First-principles data

oxygen vacancy in TiN(001)/amorphous SiO2/TiN(001) capacitor stack with 1.7 nm⁻² of additional oxygen, site coordinated to 1 Si and 1 Ti, 1.9 Å from the electrode's surface plane at interface 2, 8.6×10¹³ cm⁻²; LAK (remark: one site in one model; not checked against measurements); formation energy at the electrode's Fermi level (against O2 molecules) 5.20 eV; scavenging energy to move this site's O into the electrode (negative if favourable) (on an inner site of the electrode's N, which is pushed towards the interface or into it) 3.01 eV; scavenging energy to move this site's O into the electrode (negative if favourable) (in a vacancy of N that the electrode already has) 0.68 eV; energy to move this site's O to the nearer interface (negative if favourable) 0.88 eV
solid Zn(tmeda)Cl2, molecular crystal, SG P21/c, 4 f.u./primitive cell; rev-vdW-DF2 (remark: this method missed its lab check on differences between like compounds; probably too high, as the crystal has no thermal expansion or disorder); sublimation entropy at 298 K and 1 bar 204 J/(mol K)
m-phase Hf0.25Zr0.75O2 (P21/c) with a germanium content of 3.12% of all cations, relaxed lattice parameters and positions (zero stress), one Zr24Hf7GeO64 SQS, no configurational averaging; HSE06 (remark: not checked against measurements); shortest edge of the pseudocubic cell 5.135 Å; middle edge of the pseudocubic cell 5.167 Å; longest edge of the pseudocubic cell 5.333 Å
Al substituting for Cu at the (112)[1-10] symmetric tilt grain boundary in θ-CuAl2, 1.21 solute atoms per nm²; LAK + Landauer transport (remark: the same calculation in r2SCAN missed its lab check on pure metals' clean boundaries; may include another fault beside the boundary; a lower structure may exist; may not be converged); specific resistance added to the clean boundary's 0.021 fΩ m²; specific resistance 0.634 fΩ m²; mean electron reflection probability 38.2 %; Landauer conductance per area 0.6024 ×10¹⁵ S/m²
amorphous HfO2 surface with an OH density of 6.7 nm⁻², reaction OH* + AcOH → OAc* + H2O (AcOH = acetic acid), 1.19 nm² surface unit cell, gas-phase pressure of 10 Pa; transition-state theory on r2SCAN+rVV10 (remark: this method missed its lab check on sticking probabilities; one patch of a glass that a learned potential made; with estimated vibrations); Arrhenius activation energy of the reaction from the adsorbed state (250 °C) 0.17 eV; log10 of the prefactor of the reaction from the adsorbed state in s⁻¹ (250 °C) 13.1; log10 of the rate constant of the reaction from the adsorbed state in s⁻¹ (250 °C) 11.5; log10 of the reverse rate constant in s⁻¹ (250 °C) 12.9; log10 of the reaction probability per collision (250 °C) 0.0
amorphous InGaZnO4 generated with a cooling rate of 3 K/ps, Zn atom (neighbours O at 1.91, 2.00 and 2.03 Å; nearest metal Zn at 2.90 Å; 2.0 Å from the defect) at an O vacancy (charge +1; the missing O was bonded to 2 Ga and 2 Zn; nearest metals Ga at 1.8 Å, Zn at 2.0 Å, Zn at 2.3 Å, Ga at 2.4 Å and Ga at 3.6 Å); HSE06 on r2SCAN geometries (remark: a learned potential made the glass; this form is never the stable one in HSE06); net s spin on the atom (in its PAW sphere) 0.020 electrons; net p spin on the atom (in its PAW sphere) 0.030 electrons; net d spin on the atom (in its PAW sphere) 0.016 electrons
polar orthorhombic (Pca21) ZrO2 with Ti on 6.25% of the cation sites, (001) film at +3% biaxial strain, one quasi-random Zr30Ti2O64 cell, lowest unconstrained path found for polarization reversal in 32 formula units; r2SCAN+rVV10 (remark: not checked against measurements; the path passes a structure below both polar states; its saddle is one of uniform reversal); switching barrier 0.1 meV per formula unit
clean Ru(0001), reaction C2H5S* → C2H5* + S* at a full inhibitor layer of ethanethiol (bound by EtSH → C2H5S* + ½ H2; 6.3 per nm²), 1.57 nm² supercell; transition-state theory on r2SCAN+rVV10 (remark: this method missed its lab check on layers' densities and losses; the products may lie far above their lowest places); log10 of the reverse rate constant in s⁻¹ (250 °C) 5.1
Si(100) 2×1 with both atoms of every dimer bearing one F, etch step (*Ge)2SiF2 + HF(g) → (*Ge)SiF3 + *GeH (HF breaking the Si-Ge back bond; once the site has reacted with 1 F2; Ge in place of three of the site's Si neighbours), 1.18 nm² surface cell; RPBE//r2SCAN+rVV10 (remark: not checked against measurements); adsorption energy before reaction (negative if bound) 0.08 eV; reaction energy (from the separated reactants to the product) -0.57 eV
Cu (space group Fm-3m, No. 225), B step (close-packed, with a triangular microfacet) on the (111) surface, no reconstruction, monolayer-high, from the (221) vicinal surface with 7.3 Å wide terraces; LDA on rescaled PBEsol geometries (remark: such dipoles came out smaller than the few measured ones); step dipole moment per period (positive if it lowers the work function) 0.140 D
cyclo[CH(SiCl2)CHCHCHCH](ads) → C5H5(ads) + SiCl2(ads) over Si-terminated NbSi2 (10-12); r2SCAN+rVV10//rev-vdW-DF2 (remark: the same calculation in rev-vdW-DF2 missed its lab check); activation barrier from the adsorbed reactant 0.80 eV
aqueous-phase attack of the OH⁻ ion that cleaves the Si–N bond of Si(OH)3-NHSiF3 (a cluster representing silicon nitride), 3 extra explicit H2O, [etchant] = 1 M, associative pathway; r2SCAN-D4/SMD//B3LYP-D4 (remark: this method missed its lab check; a lower path may exist; ωB97M-V's Si-N barriers are far below those from measured etch rates); Gibbs energy barrier at 25 °C (largest rise from the reactants or any minimum reached first) 81.5 kJ/mol; log10 of the Eyring rate per bond in s⁻¹ (25 °C, 1 mol/L of etchant) -1.5